Ta2Te3, S-for-Te substitution (site 2 of 3) in a sheet, site fraction 1/18; HSE06; average DOS within approximately ±0.4 eV of the Fermi level 0.308 states/eV per atom
Pb4SeS3 in Cmmm; PBEsol; isotropic shear modulus μ (Hill approximation) 32.38 GPa; E_Hill 82.03 GPa; Poisson's ratio νH in the Hill approximation 0.266; longitudinal sound speed in the polycrystalline material 3.584 km/s; aggregate shear-wave velocity VS 2.022 km/s; Debye temperature from elastic constants 225.2 K
SrBiAs in Cmcm, neutral As-on-Bi antisite defect, relative to the pure elements, supercell of 30 atoms; rVV10 (remark: doubtful: it includes the strain energy of another functional's geometry); energy of formation -0.2 eV
Co2Ag2Cu3 in Cm, Pb-for-Ag substitution (next to 4 Ag, 5 Co and 3 Cu), site fraction 1/10; PET-OMat-S (machine-learned potential); ΔE_sub 0.5 eV
HfV2B6 in P-31m; TM; average DOS within approximately ±0.4 eV of the Fermi level 0.414 states/eV per atom
PbS2 in Pa-3; SevenNet-0 (machine-learned potential); formation energy per atom -0.2 eV/atom
Pt2Si in P31m, Zn-for-Pt substitution (11-fold site), site fraction 1/18; PET-OMat-S (machine-learned potential); ΔE_sub 0.2 eV
fluorite-type NiSi2, vanadium-for-Si substitution, dopant: V, 2.5%; LDA; average DOS within approximately ±0.4 eV of the Fermi level 0.332 states/eV per atom; spin polarization near the Fermi level 4.84 %; total spin magnetic moment of the cell 1.075 μ_B; maximum site-projected spin moment 0.798 μ_B